With DFT (PBEsol), we obtain for Sc6InGaAl4N12 (Cm) (remark: doubtful: it relaxed to a cell whose proportions differ from the given one's by over 8%) an energy of mixing from Sc3GaAl2N6 and Sc3InAl2N6 in the P3m1 structure of -3.084 meV/atom and a hole mass (harmonic mean over directions) of 0.944 m_e.